Crystal  Symmetry  System  Theory  Result
RhPdAl2  Fm-3m  -  r²SCAN  density 7.96 g/cm³; energy above competing phases 72 meV/atom; cohesive energy 5.16 eV/atom; states at Fermi level 0.52 per eV per atom
orthorhombic CuSiB₆  Aea2  -  HSEsol  theoretical least direct gap 2.25 eV; density 3.73 g/cm³
monoclinic Mn₃AgRbSe₄  P2  element: Mn  PBEsol+U+V (U and V by linear response)  largest moment of an atom by PBEsol+U+V 4.40 μB
tetragonal CrRb₂Cl₄F₂  I4/mmm  -  r2SCAN+rVV10  volume 24.1 Å³/atom
rhombohedral BeB₁₂C₂  R3̄m  -  r²SCAN  density of B p states at the Fermi level 0.095 per eV per atom of any kind
PbLaO2F  Pnma  -  r2SCAN+rVV10  density 6.77 g/cm³; cohesive energy 5.73 eV/atom
orthorhombic AgNaTe  Pnma  -  r2SCAN+rVV10  bulk modulus 40 GPa
C15 Ni₂Ce  -  -  r²SCAN  shear modulus 44 GPa; Young's modulus 119 GPa
NiTi(BO3)2  R-3  -  r2SCAN+U  volume 9.0 Å³/atom
NiP2O6  P-31m  -  r2SCAN+U  largest atomic moment 1.75 μB; magnetisation 0.00 T; lead of parallel spins over the best other order -8 meV per magnetic atom
YCo2  P6/mmm  -  r²SCAN  energy of formation -0.11 eV/atom
orthorhombic sodium antimony disulfide  Fdd2  -  HSE06+D3  energy of formation -0.79 eV/atom